Simulation summary

rhombohedral BiMn<sub>2</sub>SbO<sub>6</sub> [R3], ε<sub>biax</sub> = +0.75% in the (0001) plane
functional: DFT-PBEsol
magnetization M: 0.80 μ_B/atom

hexagonal Rb<sub>4</sub>PCl [P-6m2]
functional: DFT-PBEsol
cell volume per atom: 34.9 Å³ per atom

orthorhombic ordered Hf<sub>0.25</sub>Zr<sub>0.75</sub>S<sub>2</sub> [Amm2]
functional: SevenNet-0 (machine-learned potential)
K<sub>0</sub>: 116 GPa

trigonal Ga<sub>3</sub>PAs<sub>2</sub> [P3m1]
functional: HSEsol
calculated electronic band gap: 1.68 eV

orthorhombic Ba<sub>3</sub>HfZr<sub>2</sub>O<sub>9</sub> [Cmmm]
functional: DFT (LDA)
remark: doubtful
hole effective mass (harmonic mean over directions): 1.158 m₀

monoclinic Cu<sub>7</sub>AuIn<sub>4</sub> [P2/m], in the unit cell of Ni<sub>7</sub>AuIn<sub>4</sub>
functional: DFT-r2SCAN
mean nearest-neighbour distance: 2.578 angstrom
average first-shell bond length around the Cu site: 2.791 angstrom

ordered SnTe<sub>0.5</sub>Se<sub>0.5</sub>, isolated sheet
functional: DFT-PBE
calculated minimum direct energy gap: 0.761 eV

orthorhombic NbCrN<sub>2</sub> [Pmm2], +1.2% [001] uniaxial strain
functional: DFT-r2SCAN
calculated electronic band gap: 0.00 eV

trigonal HfRuN<sub>2</sub> [P-3m1]
functional: SevenNet-0 (machine-learned potential)
lowest Γ-point phonon frequency excluding acoustic modes (imaginary reported as negative): -103.7 1/cm

wurtzite aluminum antimonide [P6<sub>3</sub>mc]
functional: GW (G0W0 from PBE)
calculated electronic band gap: 1.71 eV
experiment: AlSb (zincblende, F-43m): band gap = 1.6 eV (0 K)

cubic ordered BaHf<sub>0.5</sub>Zr<sub>0.5</sub>O<sub>3</sub> [Fm-3m], in the unit cell of Ba<sub>2</sub>ZrTiO<sub>6</sub>
functional: SevenNet-0 (machine-learned potential)
lowest Γ-point phonon frequency excluding acoustic modes (imaginary reported as negative): -48.04 1/cm

CdCo4O5 [I-4m2]
functional: HSEsol
largest local spin magnetic moment μ<sub>spin</sub>: 2.671 Bohr magnetons

hexagonal boron nitride [P-6m2]
functional: DFT (LDA)
second-order elastic constant C<sub>33</sub>: 33.17 GPa
second-order elastic constant C<sub>44</sub>: 6.69 GPa
VRH Poisson's ratio: 0.223
experiment: BN (cubic, F-43m): Poisson's ratio = 0.15

platinum diselenide, isolated sheet, in-plane uniaxial ε = +4%, ⊥ shortest lattice translation
functional: HSE06@PBE
E<sub>vac</sub> − E<sub>CBM</sub>: 4.29 eV

tetragonal In<sub>4</sub>NPAs<sub>2</sub> [P-42m]
functional: DFT-PBEsol
cell volume per atom: 23.8 Å³ per atom

monoclinic nickel diphosphide, ε<sub>biax</sub> = +1.6% in the (100) plane
functional: DFT-r2SCAN
lowest Γ-point phonon frequency excluding acoustic modes (imaginary reported as negative): 124.0 1/cm

trigonal NbTiS<sub>3</sub>Se [P3m1]
functional: rev-vdW-DF2
remark: doubtful: the average over energy may be far from the value at the Fermi level itself, and can even change the other way
density of states within about 0.2 eV of the Fermi energy: 0.587 states/eV per atom

tetragonal TaMoC<sub>2</sub> [P4/mmm]
functional: PET-OMat-S (machine-learned potential)
formation energy: -0.25 eV/atom

orthorhombic MnPdCoPt<sub>5</sub> [Pmm2], in the unit cell of MnPdCoNi<sub>5</sub>
functional: DFT-PBEsol
calculated electronic band gap: 0.00 eV

CsCl-type cobalt aluminide, in the unit cell of CoFe
functional: DFT-PBE
magnetization M: 0.00 μ_B/atom

tetragonal MoNbCN [P4/mmm]
functional: SevenNet-l3i5 (machine-learned potential)
K<sub>0</sub>: 317 GPa

Cu2GaAlO4 [P-3m1]
functional: MACE-MPA-0 (machine-learned potential)
Voigt–Reuss–Hill shear modulus: 64.24 GPa
Young's modulus (Voigt–Reuss–Hill average): 168.8 GPa
second-order elastic constant C<sub>11</sub>: 232.9 GPa
second-order elastic constant C<sub>12</sub>: 79.46 GPa
second-order elastic constant C<sub>13</sub>: 86.83 GPa
second-order elastic constant C<sub>33</sub>: 445.0 GPa

AlN [F-43m]
functional: DFT-PBE
lattice constant a: 4.401 angstrom
volumetric mass density: 3.194 g/cm3
mean nearest-neighbour distance: 1.906 angstrom
experiment: a = 4.36 Å (zincblende); AlN (wurtzite, P63mc): density = 3.25 g/cm³ (300 K)

ScCu2InO4 [C2/m], -1.5% uniaxial strain along [001]
functional: GLLB-SC
m<sub>e</sub>*: 0.52 m₀